DFT results

Crystal & Symmetry & System & Theory & Remark & Result \\
\hline
amorphous Ga$_{2}$O$_{3}$ & - & O atom (bonded to 3 Ga; 3.01 Å from the defect) at an O vacancy holding one H (charge -1; as H on metal; the missing O was bonded to 3 Ga; nearest metals Ga at 1.4 Å, Ga at 1.7 Å, Ga at 2.1 Å, Ga at 3.1 Å and Ga at 3.5 Å) & r²SCAN & such values missed their lab check; a learned potential made the glass; metals trap two of the electrons & quadrupole coupling C_Q of ¹⁷O 4.20 MHz; field-gradient asymmetry η 0.19 \\
gas-phase dissociative electron attachment e⁻ + CrO2(OH)(OiPr) → CrO2(OH) + OiPr⁻ & - & - & r²SCAN-D4//ωB97X-D3(BJ) & not checked against measurements; the double hybrid and the other functionals disagree & thermochemical threshold energy at 0 K 1.79 eV \\
alpha-quartz SiO2 & P3221 & Cd on Si's site, charge +2, spin 2, about C2 symmetry, nucleus: O with 2 Si at 1.59 to 1.63 Å, 2.49 Å from the atom with the most spin, mean of 2 alike & PBEsol on HSE06 geometries & a lower, rearranged state exists; the ground state is unsure & isotropic ¹⁷O hyperfine coupling a -1.15 MHz; axial ¹⁷O hyperfine coupling b (A∥ = a + 2b) -4.44 MHz; quadrupole coupling eQVzz/h of ¹⁷O -3.85 MHz; net spin on the atom (in its Voronoi cell) 0.106 electrons \\
alpha-alumina & R$\bar{3}$c, #167 & pair made of calcium replacing aluminum and hafnium replacing aluminum, charge +1, spin 1/2, about C1 symmetry, nucleus: Hf with 6 O at 2.00 to 2.07 Å, part of the defect, 5.35 Å from the atom with the most spin & PBEsol on HSE06 geometries & the isotropic part lacks core polarization & isotropic ¹⁷⁷Hf hyperfine coupling a -0.49 MHz; axial ¹⁷⁷Hf hyperfine coupling b (A∥ = a + 2b) 0.02 MHz \\